DFT results

Crystal; Space group; System; Method; Remark; Largest local spin magnetic moment μ_spin [Bohr magnetons]
CrThS3; No. 62; (100) facet, 7.1 Å film; r2SCAN; not the ground state; 3.433